Simulation summary

delafossite CuInO2 (R-3m) by DFT-PBE → formation energy -1.11 eV per atom